| formula | space group | case | method | remark | result | measured |
|---|---|---|---|---|---|---|
| Cd3MgS2Se2 | R3m, #160 | +2% biaxial strain in the (0001) plane | r²SCAN | without LO-TO splitting | ω_max(Γ) 293 cm^-1 | - |
| AgAuPdSr | I-4m2, #119 | - | r²SCAN | - | formation enthalpy -0.36 eV atom⁻¹ | - |
| HfPdTiW | P4mm, #99 | - | GGA-PBEsol | - | bulk modulus 181 GPa | - |
| Br6CsLiSn | P312, #149 | - | rev-vdW-DF2 | doubtful | direction-averaged hole mass mh (harmonic mean) 3.957 m_e | - |
| Ba2Au2Sn | Immm | -3% biaxial strain in the (100) plane | r²SCAN | - | a 4.980 Å; unit-cell edge length b 6.375 Å; cell length c 9.313 Å; crystallographic density Dx 8.843 g cm⁻³; ⟨dNN⟩ 3.056 Å; shortest bond length from Ba to its first coordination sphere 3.278 Å | - |
| RbSrSbCl6 | P312 | - | PET-OMAD-S+D3(BJ) (machine-learned potential) | doubtful: it relaxed to a cell whose proportions differ from the given one's by over 8%; without LO-TO splitting | ω_max(Γ) 242 cm^-1 | - |
| AlBiBrS4Sb | Cm, #8 | - | HSE06+D3(BJ) | - | formation enthalpy -0.83 eV atom⁻¹ | - |
| GaPdV | P-62m, #189 | - | HSE | - | D(E) averaged from about 0.2 eV below to about 0.2 eV above EF 0.409 states/eV per atom; spin polarization ratio near the Fermi energy -8.76 %; largest on-site spin moment 2.255 μB | - |
| YPb2SbO6 | C2/m | - | HSE | without LO-TO splitting | ω_max(Γ) 749 cm^-1 | - |
| BaO18Pb2V6 | C2, #5 | +4.5% shear strain between [001] and [010] | HSE | - | calculated VBM–CBM gap 4.08 eV | - |
| PtRu | P4/mmm, #123 | - | r²SCAN | - | mean atomic volume 14.4 Å3/atom | - |
| Al2CuGaGe2Sc3 | Amm2, #38 | - | GGA-PBEsol | - | minimum optical phonon frequency ω_min at the Γ point (imaginary modes negative) 123.2 cm^-1; dimensionless electron–phonon coupling λel-ph 0.371; electronic mean free path at T = 300 K 5.647 nm | - |
| Ba2O9SrW2 | R-3m, #166 | - | GGA-PBEsol | - | mean atomic volume 13.5 Å3/atom | - |
| InGaAs2O8 | C2 | - | mTASK | - | me* 0.55 m_e | - |
| N4Ta3W3 | P4mm, #99 | - | r²SCAN | - | D(E) averaged from about 0.2 eV below to about 0.2 eV above EF 0.268 states/eV per atom | - |
| BeCdSe4Zn2 | P-42m, #111 | - | MACE-MPA-0 (machine-learned potential) | - | minimum optical phonon frequency ω_min at the Γ point (imaginary modes negative) 55.85 cm^-1 | - |
| RbKNa4H6 | C2/m | - | r²SCAN | doubtful | direction-averaged hole mass mh (harmonic mean) 1.776 m_e | - |
| AuTa2Zn | Cmm2, #35 | - | rSCAN | - | formation enthalpy -0.08 eV atom⁻¹ | - |
| Ag2CaZr2 | I4/mmm, #139 | on the lattice of CaZr2Pt2 | MS1 | - | calculated VBM–CBM gap 0.00 eV | - |
| O2Pt | R-3m, #166 | - | optPBE-vdW | - | mean atomic volume 12.7 Å3/atom | - |
| 1T-HfSe2 | - | - | HSE06+D3(BJ) | - | calculated VBM–CBM gap 1.16 eV | band gap 1.13 eV (n-type) |
| As5P3 | P3m1 | +3% uniaxial strain along [11-20], other dimensions held | vdW-DF-cx | doubtful: it relaxed to a cell whose proportions differ from the given one's by over 8% | D(E) averaged from about 0.2 eV below to about 0.2 eV above EF 0.167 states/eV per atom; strain-induced change in total energy 6.890 meV per atom; longitudinal stress in uniaxial tension (+) or compression (−) 3.148 GPa | - |
| FH2K3 | I4/mmm, #139 | - | r²SCAN | - | mean atomic volume 20.9 Å3/atom | - |
| GeSc2Se | R-3m, #166 | +1.12% shear strain between [0001] and [1-100] | HSE | - | D(E) averaged from about 0.2 eV below to about 0.2 eV above EF 0.123 states/eV per atom; strain-induced change in total energy 0.517 meV per atom; shearing stress 0.710 GPa | - |